rVV10 predicts that NiPtO₄ in P3̄m1 (4/4 SL) has a computed electronic band gap of 0.2 eV.

PBEsol gives HfBiSb in P4/nmm (1/1 SL) a computed electronic band gap of 0.0 eV.

HSE06+D3 gives a free-standing 2D crystal of Sb₂SSe₂ (two monolayers in the same orientation, selenium above sulfur) a computed electronic band gap of 0.7 eV.

As measured, YGe2 (phase not stated) has a band gap of 0 eV (a metal, no gap). HSE12s predicts that YGe₂ in P6/mmm has a computed electronic band gap of 0.0 eV.

r²SCAN predicts that MgSnSbAs in Cc has a computed electronic band gap of 0.7 eV.

BEEF-vdW gives KNaCd2Sb2 in P-3m1 a computed electronic band gap of 0.0 eV.

r²SCAN gives BaLaLuO₂ in Pmmn (2/2 SL) a computed electronic band gap of 0.0 eV.

DD-RSH-CAM gives ordered K₀.₅Na₀.₅NbO₃ in P4mm (1/1 SL) a computed electronic band gap of 3.8 eV.

r²SCAN gives CuNi in P6̄m2 (3/3 SL) a computed electronic band gap of 0.0 eV.

PBEsol predicts that HfPtCo₂Ni₂ in P4̄m2 (2/2 SL) has a computed electronic band gap of 0.0 eV.

vdW-DF-cx predicts that antiperovskite Ca₃SnO in Pm3̄m (remark: doubtful) has a computed electronic band gap of 0.0 eV.

HSE06 predicts that Ga₂AlBP₃Sb in P3m1 (1/1 SL) has a computed electronic band gap of 0.0 eV.

HSE12s+SOC gives ordered Hf₀.₅Ti₀.₅In₀.₅Al₀.₂₅Ga₀.₂₅ in Pmm2 (2/2 SL) a computed electronic band gap of 0.0 eV.

r2SCAN-L predicts that TaNi3Ga2 in P4/mmm has a computed electronic band gap of 0.0 eV.

PBEsol gives Zr3Ta3AlIr in R32 (2 + 2 superlattice) a computed electronic band gap of 0.0 eV.

HSE06 predicts that Fe₃Ge in Pm3̄n has a computed electronic band gap of 0.0 eV.